orthorhombic CH3GeNO (space group #62), P = 4 GPa
functional: r²SCAN+D3(BJ)
hole mass (harmonic mean over directions): 2.011 m_e

cubic RaCaScSbO6 (space group #216)
functional: HSE06
remark: doubtful
hole mass (harmonic mean over directions): 1.217 m_e

rhombohedral BaGa2PbO6 (space group #148)
functional: N12
remark: doubtful
hole mass (harmonic mean over directions): 2.187 m_e

Na2SnBrI3 (space group I4mm)
functional: N12
hole mass (harmonic mean over directions): 0.160 m_e

PdSeBr (space group C2/m)
functional: r²SCAN+rVV10
hole mass (harmonic mean over directions): 1.644 m_e

triclinic C18H10S4 (space group #2), P = 6 GPa
functional: r²SCAN+rVV10
hole mass (harmonic mean over directions): 0.657 m_e

MoO3-II
functional: r²SCAN+rVV10
remark: doubtful
hole mass (harmonic mean over directions): 1.704 m_e

rhombohedral CB4Cl6O (space group #160), P = 0.5 GPa
functional: HSE06+D3
remark: doubtful
hole mass (harmonic mean over directions): 4.073 m_e

rhombohedral perovskite LaAlO3, shear strain of +3.6% between the [1-100] and [11-20] directions
functional: r2SCAN
remark: doubtful
hole mass (harmonic mean over directions): 1.518 m_e

trigonal ordered Ga0.75Al0.25P0.25As0.75 (space group #156), +1% (10-10) biaxial strain
functional: r2SCAN
hole mass (harmonic mean over directions): 0.202 m_e
energy relative to the unstrained cell: 2.210 meV/atom
mean in-plane stress, positive in tension: 1.654 GPa

ScAlN2 (space group Cm)
functional: r2SCAN
hole mass (harmonic mean over directions): 0.369 m_e

rhombohedral TlIn4I5 (space group #166)
functional: HSE06
remark: doubtful
hole mass (harmonic mean over directions): 0.302 m_e

Sr2Bi2O2Se3 (space group C2/m), +3% biaxial strain in the (001) plane
functional: r2SCAN
remark: doubtful
hole mass (harmonic mean over directions): 0.377 m_e

triclinic C16H4Cl4N4 (space group #2)
functional: r²SCAN+D3(BJ)
remark: doubtful
hole mass (harmonic mean over directions): 1.414 m_e

Sc4In3N7 (space group I4/mmm), at 6 GPa
functional: r2SCAN
hole mass (harmonic mean over directions): 0.498 m_e
median energy of the optical transitions: 5.707 eV

Pb3SrTa2O9 (space group P-3m1)
functional: TPSS
remark: doubtful
hole mass (harmonic mean over directions): 2.514 m_e